Computed values

| Formula | Symmetry | System | Method | Remark | Result |
|---|---|---|---|---|---|
| the reaction Mo(cyclo[CCHCHCHCH])* → Mo* + cyclo[CCHCHCHCH]* on Mo/Si-terminated tetragonal MoSi2(110) | - | - | RPBE//rev-vdW-DF2 | DFT didn't follow the whole path | activation energy from the adsorbed reactant 2.28 eV |
| reaction ZrBr* + H* → Zr* + HBr* on Si-terminated ZrSi2(021) (axes c < a < b) | - | - | r²SCAN+rVV10//rev-vdW-DF2 | this method puts whole depositions too far uphill | reaction energy for separately adsorbed reactants and products 2.84 eV |
| zirconium | P6$_{3}$/mmc, No. 194 | Bi dissolved | RPBE on r²SCAN geometries | the same calculation in r2SCAN missed its lab check on differences between solutes | equilibrium E$_{a}$ for diffusion via vacancies, from the ground-state site 2.49 eV |
| cubic SrTiO3 (Pm-3m) with H on 2.08% of the O sites (1.0×10²¹ cm⁻³) | - | periodic array of neutral dopants, at the undoped r2SCAN lattice, no spin-orbit coupling | TASK on r²SCAN geometries | not checked against measurements | shift of the valence band maximum on doping, referenced to the host atomic cores -0.069 eV; valence-band-edge spectral weight after doping 93 %; hydrogen character of the valence band edge 0.0 %; host-core-aligned shift of the conduction band minimum (CBM) with doping 0.094 eV; remaining spectral weight at the bottom of the conduction band 99 %; proportion of the CBM wavefunction residing on H 0.0 % |
| chlorinated monoclinic HfO2(-111), with 9.2 Cl per nm² | - | ligand transfer Cl* + Zn(CH3)2 → CH3* + ZnCl(CH3), which hands CH3 to a top Hf atom (originally bonded to 4 O and 3 Cl), 1.31 nm² cell | RPBE//r²SCAN+rVV10 | not checked against measurements; a far lower form of the product probably exists; includes the strain of a crowded layer; the product has a lower form | reaction energy ΔE = E(separated products) − E(separated reactants) 1.22 eV; energy to desorb the gaseous product -0.32 eV |
| tantalum | Im$\bar{3}$m, No. 229 | suspended (111)-oriented film, 2.96 nm in thickness,, thickness of 31 atomic planes | RPBE on rescaled r²SCAN geometries | functionals differ widely on its moments | maximum atomic magnetic moment 0.00 μB |
| short-circuited TiB$_{2}$(0001)/HfO$_{2}$(001)/TiB$_{2}$(0001) capacitor with a polar Pca2_1 film and B-terminated electrodes | - | single-domain slab with 8 cation planes, TiB$_{2}$ in the AlB$_{2}$ structure strained to fit it, atomically abrupt interfaces, polarization measured from the cubic fluorite structure | RPBE on r²SCAN+rVV10 geometries | not checked against measurements | through-thickness electric field in the film (positive along P, negative against it) 4.8 MV/cm |
| orthorhombic tantalum(V) nitride | - | N-site Se, site 8f (3 Ta, ⟨d⟩ = 2.01 Å), chemical potentials of the pure elements | rev-vdW-DF2 with HSE06 band edges | not checked against measurements | midgap formation energy 1.88 eV; stable charge state q at midgap E$_{F}$ 1 e |
| interstitial Zr solute atom in hydrogenated amorphous silicon carbonitride SiCN:H (39% H) | - | total charge 0, sample mean over the set of cells | DD-PBE0 on r²SCAN geometries | not checked against measurements; the glass is a bond-switching model; a lower path may be missing | overall barrier to travel 10 Å from the most stable position 5.64 eV |
| nitrided GeO$_{2}$ on (001) germanium | - | N atom (bonded to 3 Ge at 1.82 to 1.88 Å; 3.7 Å from the defect's centre; 0.9 Å into the amorphous GeO2 from the interface) at a Ge dangling bond (backed by three Ge) (charge 0; spin moment 1 μB; 0.9 Å into the Ge from the interface) in a stack | HSE06 | one small model of the interface | ground-state IAO charge of N -0.96 e |
| a-In–Ga–Zn–O with cation ratio In:Ga:Zn = 5:1:3 | - | In atom (with a share of the trapped electrons; neighbours O at 2.12, 2.18, 2.30 and 2.52 Å; nearest metal Zn at 3.11 Å; 3.77 Å from the defect) at interstitial H (charge -1; as a hydroxyl; nearest metals Zn at 2.5 Å, Zn at 2.8 Å, In at 2.8 Å, In at 2.8 Å and Zn at 2.8 Å) | r²SCAN | not checked against measurements; a learned potential made the glass; it may ionize in a larger cell; metals trap two of the electrons, and in HSE06 such forms are almost never as stable as charge +1; includes a lasting rearrangement of the glass; without the cell's charged background, about 0.2 eV higher per unit of positive charge; with the core hole its sign may differ | In 1s binding energy shift without final-state effects, relative to the In average in the defect-free film 0.16 eV; initial-state In 1s core-level shift (CLS) from the same atom's binding energy in the pristine structure -0.07 eV |
| amorphous In-Ga-Zn oxide (In:Ga:Zn = 2:1:3) | - | Zn atom (bonded to 4 O at 1.90 to 1.99 Å), defect-free, quenched sample 7 | r²SCAN with semicore states | such values missed their lab check; a learned potential made the glass | zinc-67 quadrupolar coupling C_Q 19.8 MHz |